Simulation summary

At the SevenNet-0 (machine-learned potential) level, Pd5PtSi3 [Amm2] (+2.25% uniaxial strain along [001]) shows an E_strain of 1.490 meV atom⁻¹ and a uniaxial stress (tension positive) of 1.452 GPa.

At the rigid-ion Morse (force field) level, ilmenite-type MnGeO3 (+2% uniaxial strain along [0001], other dimensions held) shows an E_strain of 3.313 meV atom⁻¹ and a uniaxial stress (tension positive) of 4.941 GPa.

At the r2SCAN+D3(BJ) level, t-Te (+1.6% biaxial strain in the (0001) plane, other dimensions held) shows an E_strain of 1.845 meV atom⁻¹ and a mean biaxial stress (tension positive) of 0.542 GPa.

According to PET-OMAD-S (machine-learned potential), Ge5Si3 [Cm] (-4.5% biaxial strain in the (001) plane) has an E_strain of 44.51 meV atom⁻¹ and a mean biaxial stress (tension positive) of -7.645 GPa.

According to rigid-ion Morse (force field), ZnNi3O4 [R-3m] (+2% biaxial strain in the (0001) plane) has an E_strain of 8.470 meV atom⁻¹ and a mean biaxial stress (tension positive) of 7.167 GPa.

At the r2SCAN+rVV10 level, graphite (C) [P6_3/mmc] (+1% biaxial strain in the (0001) plane) shows an E_strain of 6.651 meV atom⁻¹ and a mean biaxial stress (tension positive) of 12.27 GPa.

According to PBE, Si2GeSn [P-4m2] (+2.4% biaxial strain in the (001) plane, other dimensions held) has an E_strain of 12.18 meV atom⁻¹ and a mean biaxial stress (tension positive) of 3.031 GPa.

At the SevenNet-0+D3(BJ) (machine-learned potential) level, GaInSSe [P-6m2] (-2% uniaxial strain along [0001]) shows an E_strain of 1.089 meV atom⁻¹ and a uniaxial stress (tension positive) of -0.714 GPa.